Q: What does PET-OMat-S (machine-learned potential) give for Sc2TiC2 [C2/m]?
A: The lowest optical phonon frequency at Γ (imaginary shown as negative) is 180.2 cm-1.

Task: estimate the DFT-PBEsol result for BaPbSn2O6 [Amm2].
Answer: lowest optical phonon frequency at Γ (imaginary shown as negative) 46.55 cm-1

Task: estimate the SevenNet-0 (machine-learned potential) result for Fe4PtPd3 [C2/m].
Answer: lowest optical phonon frequency at Γ (imaginary shown as negative) 48.33 cm-1

Q: What does SevenNet-l3i5 (machine-learned potential) give for CsCrAs2S7 [C2] (remark: not the ground state)?
A: The lowest optical phonon frequency at Γ (imaginary shown as negative) is 26.10 cm-1.

Q: What does MACE-MPA-0 (machine-learned potential) give for Pd2CoIn [P4/mmm]?
A: The lowest optical phonon frequency at Γ (imaginary shown as negative) is 97.09 cm-1.

Task: estimate the DFT-PBEsol result for Ta6NiAl [Pm-3].
Answer: lowest optical phonon frequency at Γ (imaginary shown as negative) 54.21 cm-1

Task: estimate the SevenNet-0 (machine-learned potential) result for LaCuAl [P-6m2].
Answer: lowest optical phonon frequency at Γ (imaginary shown as negative) 63.12 cm-1

Q: What does DFT-PBEsol give for CrCo5Cu2 [I4/mmm] (remark: doubtful)?
A: The lowest optical phonon frequency at Γ (imaginary shown as negative) is 158.4 cm-1.